Calculated properties

Formula & Space group & Case & Theory & Remark & Result \\
\hline
the reaction MoO(OH)* → MoO2* + H* on Mo/Si-terminated tetragonal MoSi2(110) & - & - & r2SCAN+rVV10//rev-vdW-DF2 & the same calculation in rev-vdW-DF2 missed its lab check & activation energy from the adsorbed reactant 0.92 eV \\
amorphous-phase Ga$_{2}$O$_{3}$ & - & one H2 molecule, at the minimum-energy site of one simulation cell, centre 2.31 Å from the closest atom of the guest-free glass, closest contact H···O = 2.18 Å & PBE0-D3(BJ) on r2SCAN+rVV10 geometries & not checked against measurements; a learned potential made the glass; for the intact gas, which may also react with the glass; a lower site may be missing & energy of solution from the gas phase (negative if energetically favourable) 0.22 eV \\
reaction Sc(MeCp)* → Sc(cyclo[C(CH2)CHCHCHCH])* + H* on Al/Sc-terminated Al3Sc(111) & - & - & harmonic transition-state theory on RPBE//rev-vdW-DF2 & the barrier may be too low, as DFT didn't follow the whole path & log10 of the forward rate constant in s⁻¹ at 200 °C 2.1; log10 of the forward rate constant in s⁻¹ at 300 °C 4.0; log10 of the forward rate constant in s⁻¹ at 400 °C 5.3; log10 of the reverse reaction rate per site in s⁻¹ at unit coverages and 300 °C 8.6 \\
bare Ti(0001) & - & etch step CF4(g) → CF3 (on 3 Ti) + F (on 3 Ti) (CF4 breaking its C-F bond), 1.19 nm² cell & transition-state theory on RPBE//r2SCAN+rVV10 & not checked against measurements; its electronic state is in doubt; r2SCAN+rVV10's magnetism here may be an artefact & log10(rate/s⁻¹) per free site, from the gas at 1 Torr and 25 °C -14.4; log10(rate/s⁻¹) per free site, from the gas at 1 Torr and 250 °C -6.7; log10(rate/s⁻¹) per free site, from the gas at 1 Torr and 600 °C -2.4 \\
aqueous reaction of water with the GaAs model cluster Ga(OH)$_{2}$(H$_{2}$O)-AsH$_{2}$ that breaks the Ga–As bond & - & 1 further explicit water, in pure water, hydrolysis & B3LYP-D4/C-PCM & this method missed its lab check; the metal has fewer neighbors than in many solids, so may react far more easily than its film; the metal may hold too few waters; ωB97M-V's barriers on metals are below measured ones & ΔG(lower → upper point) at T = 25 °C using the barrier-determining pair from ωB97M-V 69.0 kJ/mol \\
aqueous acid attack by H$_{3}$O⁺ on cluster-modeled low-k organosilicate (SiF$_{3}$-CH$_{3}$) with hydrolytic Si-C bond rupture & - & no further explicit waters, etchant at 1 mol/L, direct path with no adduct & PBE0-D3(BJ)/SMD//B3LYP-D4 & this method missed its lab check; with so few waters the separated reactants lie too high, so the etchant seems too reactive & Δ‡G at 25 °C (greatest increase from the reactants or any preceding local minimum) 183.7 kJ/mol; log10 k (Eyring, per bond, k in s⁻¹, 25 °C, 1 M etchant) -19.4 \\
the reaction Mo(CO)3* → Mo(CO)2* + CO* on Mo(321) & - & - & RPBE//rev-vdW-DF2 & - & activation energy from the adsorbed reactant 0.35 eV \\
gaseous WO2(NEtMe)2⁻ & - & doublet, anion of: bis(ethylmethylamido)dioxotungsten & ωB97X-D3(BJ) & - & ZPVE 6.154 eV \\
Ta_Mo–V_Se complex in free-standing monolayer 2H-MoSe$_{2}$ & - & - & dielectric-dependent range-separated hybrid r2SCAN & the defect holds the carrier little better than the perfect sheet does; such values missed their lab check & (-1/-2) charge transition level above the VBM 2.63 eV; (-1/-2) charge transition level below the CBM -0.19 eV; (-1/-2) transition level referenced to vacuum -3.35 eV \\
CH$_{3}$C(C)C(C)CH$_{2}$* + O* → CH$_{3}$C(C)C(C)CH* + OH* step on the (10$\bar{1}$1) surface of Ru & - & - & optB88-vdW//rev-vdW-DF2 & not checked against measurements & reaction energy with each species adsorbed separately 0.69 eV \\
aqueous [Co(CH5N)(H2O)5]²⁺ & - & octahedral, quartet, ligand bound by 1 amine N; ligand, in any protonation state: methylamine & ωB97M-V/SMD//B3LYP-D4 with no outer waters & - & Co–ligand Wiberg bond order (amine N donor) 0.23; lowest Co–O(H2O) WBI 0.14; greatest Co–O$_{w}$ Wiberg index among the water ligands 0.15 \\
F interstitial at the coincidence-lattice interface between Si-terminated CoSi$_{2}$(111) and Ti(0001) & - & 1 solute per 0.86 nm², 7:12 surface unit cell match, twist angle 10.9°, Ti strain -2.2% and -2.2% & GGA-PBEsol & the same calculation in r2SCAN missed its lab check; an idealized interface, with no sites tried inside the Ti; the partner has distorted; the fracture surfaces are metastable; the interface was relaxed in a higher electronic state; the conductor would break within itself first & solute-induced change in the work of separation per solute atom in the Rice-Wang model, solute on the Ti side after fracture (negative = embrittling) -1.80 eV \\
O-vacancy center plus extra H in the near-interface region of the HfO$_{2}$/Si(001) structure & - & 0.3 Å into the amorphous HfO2 from interface 1, the upper (001) face of Si against HfO2 & r²SCAN & one site in one model; the defect moves or rebonds away from this site; a nearby site is lower; the passivant doesn't stay bonded at the defect; its depth differs with its charge; not checked against measurements & binding energy (positive if bound) relative to interstitial H 6.9 Å into the amorphous HfO2 (Fermi level at the CBM of Si) 0.41 eV \\
amorphous Al$_{2}$O$_{3}$ surface with an OH density of 7.2 nm⁻² & - & reaction O-[C3H9Si]* + MoOF4 → O-MoOF3* + [C3H9Si]F at a full inhibitor layer of (dimethylamino)trimethylsilane (bound by SiMe3(NMe2) + H* → SiC3H9* + C2H7N; 2.7 per nm²), less one molecule per cell,, 1.11 nm² periodic slab model & HSE06-D3(BJ)//r2SCAN+rVV10 & not checked against measurements; one patch of a glass that a learned potential made; the slab has a lower form & reaction energy before product desorption, relative to the separated reactants -1.80 eV; reaction energy from the separated reactants to the separated products -0.99 eV \\
fragmentation of adsorbed SiH$_{3}$SiH$_{2}$SiH$_{2}$ into SiH$_{3}$SiH$_{2}$ and SiH$_{2}$ adspecies on Si-terminated NiSi$_{2}$(111) & - & - & r2SCAN+rVV10//rev-vdW-DF2 & the same calculation in rev-vdW-DF2 missed its lab check & activation energy from the adsorbed reactant 0.74 eV \\
TaC & Fm-3m & randomly placed C vacancies, 12.0 per 100 lattice sites, or 24% of the C sites, atoms at rest, averaged over directions & PBEsol + Kubo-Greenwood & not checked against measurements & ρ$_{0}$ 147 micro-ohm cm; ratio of residual resistivity ρ$_{0}$ to defect content 12 μΩ cm per % of sites \\